First-principles data

When the gas-phase dissociation GeF3(NH2)⁺ → GeF3⁺ + NH2 is calculated with ωB97M-V//ωB97X-D3(BJ) (remark: not checked against measurements), the dissociation energy at 0 K is 3.16 eV. When the gas-phase O-loss channel [SbOF3]⁺ → [SbF3]⁺ + O is calculated with ωB97M-V//ωB97X-D3(BJ) (remark: not checked against measurements), the dissociation energy at 0 K is 2.25 eV. When the gas-phase reaction Pd(OAc)2⁻ → Pd(OAc) + OAc⁻ is calculated with ωB97M-V//ωB97X-D3(BJ) (remark: not checked against measurements), the dissociation energy at 0 K is 2.32 eV. When the gas-phase dissociation Rh(acac)(chd)⁻ → Rh(chd) + acac⁻ (acac: acetylacetonato, chd: 1,3-cyclohexadiene) is calculated with ωB97M-V//ωB97X-D3(BJ) (remark: not checked against measurements), the dissociation energy at 0 K is 1.87 eV. We ran ωB97M-V//ωB97X-D3(BJ) on the gas-phase dissociation Ni(MeCp)(allyl)⁺ (rearranged) → Ni(MeCp) + allyl⁺ (remark: not checked against measurements) and found that its dissociation energy at 0 K is 4.32 eV. When the gas-phase dissociation C2H5⁻ → CH3⁻ + CH2 (parent molecule: ethyl radical) is calculated with ωB97M-V//ωB97X-D3(BJ) (remark: not checked against measurements; more diffuse functions might bind the anion more; the ion is at best metastable), the dissociation energy at 0 K is 3.98 eV. We ran ωB97M-V//ωB97X-D3(BJ) on the gas-phase dissociation SnH2(thf)⁻ (in loosely held pieces) → SnH(thf)⁻ (as loosely held pieces) + H (thf: tetrahydrofuran) (remark: not checked against measurements) and found that its dissociation energy at 0 K is 2.67 eV. When the gas-phase dissociation SiH2=NH⁺ → SiHNH + H⁺ (parent molecule: silanimine) is calculated with ωB97M-V//ωB97X-D3(BJ) (remark: not checked against measurements), the dissociation energy at 0 K is 7.76 eV. We ran ωB97M-V//ωB97X-D3(BJ) on the gas-phase dissociation SeH(OEt)⁺ → SeH⁺ + OEt (remark: not checked against measurements; a structure keeps a stray imaginary mode; the ion is at best metastable) and found that its dissociation energy at 0 K is 3.31 eV. We ran ωB97M-V//ωB97X-D3(BJ) on the gas-phase dissociation SiH3(CF3)⁺ → SiH3 + CF3⁺ (remark: not checked against measurements; the ion is at best metastable) and found that its dissociation energy at 0 K is 1.81 eV. When the gas-phase dissociation Ru(EtCp)Et(CO)⁻ (rearranged) → RuEt(CO)⁻ + EtCp is calculated with ωB97M-V//ωB97X-D3(BJ) (remark: not checked against measurements; a ground state's spin is unsure), the dissociation energy at 0 K is 4.10 eV. When the unimolecular decomposition SiOClBr⁻ → Cl + SiOBr⁻ in vacuum is calculated with ωB97M-V//ωB97X-D3(BJ) (remark: not checked against measurements), the dissociation energy at 0 K is 2.80 eV.